We ran r2SCAN on double perovskite Sr₂ScSbO₆ [P2₁/c] and found that its low-frequency dielectric constant is 19. Measurements on Sr2ScSbO6 (tetragonal) find a static permittivity of 12.5 (at 1 MHz).

We ran r2SCAN on Cs1 N3 [C2/m] and found that its low-frequency dielectric constant is 6.

When Ba2Bi2O5 [P21/c] is calculated with r2SCAN, the low-frequency dielectric constant is 37.

When Hf2 K1 O6 Sm1 [Pmn2₁] is calculated with r2SCAN, the low-frequency dielectric constant is 23.